Calculations on a Ga atom (bonded to 3 O at 1.80 to 1.83 Å and 1 F at 1.91 Å; bonded to the added F; 5.8 Å into the amorphous InGaZnO4 from the interface) at an O vacancy with added F (charge +1; 6.4 Å into the amorphous InGaZnO4 from the interface) in a stack of amorphous SiO2 on an amorphous InGaZnO4 substrate with HSE06 (remark: one small model of the interface) yield an IAO atomic charge of gallium in the electronic ground state of 1.07 e.

Calculations on an added Ga atom (bonded to 3 Ga at 2.38 to 2.49 Å and 1 Al at 2.41 Å; 4.9 Å into the Al0.25Ga0.75As from the interface) at Ga on As's site (charge -1; spin moment 1 μB; 4.9 Å into the Al0.25Ga0.75As from the interface) in a stack of pseudomorphic Al0.25Ga0.75As on GaAs(001) with HSE06 (remark: one small model of the interface; the alloy is an ordered stand-in; not converged with the cell's size) yield an IAO atomic charge of gallium in the electronic ground state of -0.35 e.

Calculations on a Ga atom (bonded to 3 N at 1.86 to 1.88 Å; 0.0 Å from the defect's centre; 1.0 Å into the GaN from the interface) at a Ga dangling bond (backed by three N) (charge +1; 1.0 Å into the GaN from the interface) in a stack of SiO2/GaN(1-100) interface with HSE06 (remark: one small model of the interface) yield an IAO atomic charge of gallium in the electronic ground state of 0.99 e.

With HSE06, we obtain for a Ga atom (bonded to 3 N at 1.91 to 1.93 Å and 1 S at 2.23 Å; bonded to the added S; 1.7 Å into the GaN from the interface at the N face (000-1) of GaN) at an N dangling bond (backed by three Ga) with S in place of the N (charge +1; spin moment 1 μB; 0.6 Å into the GaN from the interface at the N face (000-1) of GaN) in a stack of Al2SiO5/GaN(0001) interface (remark: one small model of the interface; its carriers may lie in a trap of the stack's own) an IAO atomic charge of gallium in the electronic ground state of 0.75 e.